{"formula": "non-crystalline indium-germanium-tellurium (20 at.% In, 20 at.% Ge and 60 at.% Te)", "xc": "r2SCAN+rVV10", "remark": "a learned potential made the glass", "ρ [g/cm³]": 5.650, "Young's modulus [GPa]": 26.2, "average coordination number Z": 3.07, "average bond length [Å]": 2.796, "formation energy E_f [eV/atom]": -0.136}
{"formula": "amorphous As22Ag10Se68", "xc": "r2SCAN+rVV10", "remark": "a learned potential made the glass", "ρ [g/cm³]": 4.862, "Young's modulus [GPa]": 18.3, "average coordination number Z": 2.74, "average bond length [Å]": 2.498, "formation energy E_f [eV/atom]": 0.00883}
{"formula": "non-crystalline Si-Al-O-N (cation ratio Si:Al = 73:27, N/(N+O) = 0.62)", "xc": "r2SCAN+rVV10", "remark": "a learned potential made the glass", "ρ [g/cm³]": 2.889, "Young's modulus [GPa]": 180, "mean cation coordination number": 4.07, "average bond length [Å]": 1.750, "formation energy E_f [eV/atom]": -1.78}
{"formula": "non-crystalline SiAlBOx (Si:Al:B = 84:10:6)", "xc": "r2SCAN+rVV10", "remark": "a learned potential made the glass", "ρ [g/cm³]": 2.235, "Young's modulus [GPa]": 66.9, "mean cation coordination number": 3.94, "average bond length [Å]": 1.616, "formation energy E_f [eV/atom]": -2.96}
{"formula": "non-crystalline Si0.62Na0.31Zr0.07Ox", "xc": "r2SCAN+rVV10", "remark": "a learned potential made the glass", "ρ [g/cm³]": 2.590, "Young's modulus [GPa]": 58.5, "mean cation coordination number": 4.53, "average bond length [Å]": 1.966, "formation energy E_f [eV/atom]": -2.88}
{"formula": "non-crystalline In0.53Ga0.21Zn0.16Sn0.1Ox", "xc": "r2SCAN+rVV10", "remark": "a learned potential made the glass", "ρ [g/cm³]": 6.415, "Young's modulus [GPa]": 115, "mean cation coordination number": 5.28, "average bond length [Å]": 2.083, "formation energy E_f [eV/atom]": -1.80}
{"formula": "non-crystalline TiMgOx (Ti:Mg = 88:12)", "xc": "r2SCAN+rVV10", "remark": "a learned potential made the glass", "ρ [g/cm³]": 3.859, "Young's modulus [GPa]": 119, "mean cation coordination number": 5.59, "average bond length [Å]": 1.951, "formation energy E_f [eV/atom]": -3.28}
{"formula": "amorphous Zn42In29Mg29 oxide", "xc": "r2SCAN+rVV10", "remark": "a learned potential made the glass", "ρ [g/cm³]": 5.376, "Young's modulus [GPa]": 104, "mean cation coordination number": 4.66, "average bond length [Å]": 2.048, "formation energy E_f [eV/atom]": -1.95}